Simulation summary

With r2SCAN, we obtain for the (010) surface of InPaO4 [P2/c] a surface energy per unit area of 1.09 J/m².

With r2SCAN, we obtain for the (0 1 1) facet of monoclinic Be1 S1 [Pc] a surface energy per unit area of 0.69 J/m².

With r2SCAN, we obtain for a neutral N vacancy in Li17Zn15N16 [Cmm2] (N-rich) a defect formation energy of 0.60 eV.

With r2SCAN+rVV10, we obtain for the (023) surface of AgTaS3 [Cmcm] a surface energy per unit area of 0.54 J/m².

With a learned potential, on slabs that it relaxed and DFT didn't, we obtain for GdScTeO6 [P321] a Wulff-averaged surface energy from slabs optimized by a machine learning interatomic potential without DFT relaxation of 1.49 J/m², a Wulff area fraction of the main facet family from slabs relaxed with a machine-learning potential but not with DFT of 59 %, an equilibrium morphology flatness from MLFF-optimised slabs without DFT re-optimisation of 1.05, an elongation of the Wulff construction from slabs optimized with a machine learning interatomic potential but not with DFT of 1 and an equilibrium morphology sphericity (slabs optimised by ML potential, not by DFT) of 0.95.

With r2SCAN, we obtain for hexagonal Hf2 In1 N1 [P63/mmc] a theoretical VBM–CBM gap of 0.00 eV.

Calculations on the (011) surface of AsPO5 [C2/c] with r2SCAN+rVV10 yield a surface energy per unit area of 1.09 J/m².

With r2SCAN+rVV10, we obtain for Li2VF6 [R-3] a bulk modulus B of 34 GPa.

With r2SCAN, we obtain for the (1 2 1) facet of orthorhombic Al1 Mn1 Zr1 [Imma] a work function Φ of 4.06 eV.

With r2SCAN+rVV10, we obtain for Mg2SI2 [P-3m1] an E_form of -1.35 eV/atom.

Calculations on the (1 1 0) facet of tetragonal Al3 Hf2 La2 Na1 O12 [I41/acd] with r2SCAN yield a surface energy per unit area of 1.40 J/m².

Calculations on the (1 1 0) facet of tetragonal Ag1 Cu2 Sc2 [I4/mmm] with r2SCAN yield a work function Φ of 3.69 eV.